Computed values

## face-centered cubic Pd, without spin polarization
r2SCAN meta-GGA results
formation energy: 0.01 eV atom⁻¹

## CuBe2GaTe4 in I-42m, tetragonal
HSE06 hybrid DFT results
calculated smallest direct band-gap energy Eg,dir: 2.33 eV
calculated band gap with SOC: 1.35 eV

## Y3GaN2 in P63/mmc, hexagonal
r2SCAN+rVV10 results
formation energy: -1.50 eV atom⁻¹

## Cu3NbTe2Se2 in Cmm2, orthorhombic
HSE06 hybrid DFT results
calculated bandgap: 1.60 eV